Computed values

Compound  Space group  Theory  Remark  Lowest optical phonon at the zone centre (negative if imaginary) [cm⁻¹]
Pd3Au3Cu2  Immm  PET-MAD-S 1.6 (machine-learned potential)  -  70.46
SnGe4S4Te  R3m, No. 160  DFT (PBEsol)  -  33.89
Ca2In2Bi3  C2/m, No. 12  PET-OMAD-S (machine-learned potential)  doubtful: it relaxed to a cell whose proportions differ from the given one's by over 8%  37.50
Nb2Co2GaSb  I-42d, No. 122  DFT (PBEsol)  -  114.3
Sc5CoNi4  P4/mmm, No. 123  DFT (PBEsol)  -  63.67
CoAg3Zn4  P4/mmm  DFT (PBEsol)  -  56.50
Ta4GaB  P4/mcc, No. 124  PET-MAD-S 1.6 (machine-learned potential)  -  -151.4
Sc6WSb2  P-62m, No. 189  DFT (PBEsol)  -  92.85
Zr3Pd2Al  P4/mmm, No. 123  PET-MAD-S 1.6 (machine-learned potential)  doubtful: it relaxed to a cell whose proportions differ from the given one's by over 8%  75.35
Ti4CoPd  P4/mmm, No. 123  DFT (PBEsol)  -  110.4
Ge5S2Se2Te  Cm, No. 8  DFT (PBEsol)  -  43.24
CsScCdCl6  P312, No. 149  DFT (PBEsol)  -  41.97
SrTeF6  C2/m, No. 12  DFT (r2SCAN)  -  -25.22
BaMn3As3  P63/m, No. 176  DFT (r2SCAN)  doubtful: it relaxed to a cell whose proportions differ from the given one's by over 8%  47.76
Ca3Al2O6  I4/mmm, No. 139  SevenNet-0+D3(BJ) (machine-learned potential)  -  123.1
LaCoPdSb2  P4/nmm, No. 129  DFT (PBEsol)  -  45.94
Pd3Se2  R32  PET-OMat-S (machine-learned potential)  -  99.79
TlCoBiCl6  P312, No. 149  PET-OMat-S (machine-learned potential)  -  28.12
Zr2ZnAl  I4/mmm  PET-OMat-S (machine-learned potential)  -  138.3
TiNbMnRu  F-43m, No. 216  PET-OMat-S (machine-learned potential)  -  212.2
CdIn4Sb4S  R3m  SevenNet-0 (machine-learned potential)  -  22.23
Li2CaAg2As2  R-3m, No. 166  PET-OMAD-S (machine-learned potential)  -  57.00
Ba2Au  I4/mcm, No. 140  DFT (PBEsol)  -  25.57
ordered NbW0.5Mo0.5  Fm-3m, No. 225  SevenNet-0 (machine-learned potential)  -  24.83